First-principles data

| Crystal | Symmetry | System | Functional | Remark | Result | observed |
|---|---|---|---|---|---|---|
| Cs3ErAs2 | Ibam | - | r2SCAN | - | bulk modulus 15 GPa | - |
| TiTa(PO4)3 | R3c | start: r²SCAN | G0W0@r²SCAN | - | least direct gap by G0W0 from r2SCAN 5.78 eV; excess of the least direct gap over the band gap by G0W0 from r2SCAN 0.00 eV | - |
| Zr19O4N17 | P3m1 | - | PBEsol | - | theoretical band gap 0.0 eV | - |
| monoclinic Nb12WO33 | - | (110) slab | r2SCAN | - | surface energy 0.8 J/m2 | - |
| rocksalt HfN | Fm-3m | (100) slab, sites: 1 | RPA, on RPBE's structures | - | adsorption energy of H in the RPA -0.51 eV | - |
| ThTaN3 | Pnma | - | r2SCAN | - | share of the positive part of the expansion at 300 K that modes with a negative Grüneisen parameter cancel, by r2SCAN 0.00 % | - |
| Sr5Au2O7 | C2/m | - | r2SCAN | - | energy of formation -2.2 eV/atom | - |
| hexagonal OsB2 | - | - | r2SCAN | - | density 12.97 g/cm³; energy above competing phases 13 meV/atom; cohesive energy 7.01 eV/atom; states at Fermi level 0.31 per eV per atom | OsB2 (orthorhombic, Pmmn): density = 12.83 g/cm³ (theoretical density from lattice) |
| Zr5TiMo12O47Se | Cm | - | r²SCAN+rVV10 | - | theoretical band gap 1.9 eV | - |
| Ru2ZnSn | Fm-3m | (331) surface | PBEsol | perhaps lowered by a distortion | surface energy 2.0 J/m2 | - |
| Ac2FeAlO6 | Fm-3m | - | HSE06 | - | theoretical least direct gap 3.59 eV | - |
| MgV2O4 | I41/amd | neutral O vacancy | r2SCAN | - | change of the net moment by a vacancy 0.00 μB | - |
| NbSb31O48 | P1 | - | r²SCANh | - | volume 17 Å³/atom | - |
| BaSr3O4 | Pm-3m | (210) slab | r²SCAN+rVV10 | - | surface energy 0.9 J/m2 | - |
| BaCaEr6Co14Si14 | Pmma | - | r2SCAN | - | density 7.11 g/cm³; energy above competing phases 7 meV/atom; states at Fermi level 0.40 per eV per atom | - |
| SrLaPTe | R3m | (11-20) surface | RPBE | on (11−20), next to La and P | barrier to splitting gaseous H2 in RPBE 0.23 eV; transition-state energy for splitting H2 in RPBE 0.23 eV | - |
| Ti16Ni47 | C2/m | no spin | r2SCAN | - | theoretical band gap 0.0 eV | - |
| V2CN | R-3m | - | r2SCAN | - | net moment 0.0 μB/atom | - |
| WSi2O6 | C2/c | - | r²SCAN+U | - | density 5.02 g/cm³; energy above competing phases 84 meV/atom | - |
| Ta5Ge3 | I4/mcm | (112) slab | r2SCAN | - | work function 3.9 eV | - |
| TaNi2Te3 | P2_1/m | (10-1) slab, no spin | PBEsol | - | surface energy 0.1 J/m2 | - |
| Ba2AgBiTe | P6_3/mmc | - | r²SCAN+rVV10 | - | theoretical band gap 0.4 eV | - |
| AcGaThN2 | P2_1/m | - | r2SCAN | - | surface energy of the lowest termination of the easiest face 0.27 J/m²; work function of the lowest termination of the easiest face 2.67 eV | - |
| LiAg3O4 | P2/m | (001) slab, slab: large | RPBE | relaxed again into space group Pmmm, with a volume 11% larger than its try's | adsorption energy of O by RPBE 3.11 eV; adsorption energy of Cl by RPBE -0.08 eV; adsorption energy of O less that of Cl by RPBE 3.19 eV | - |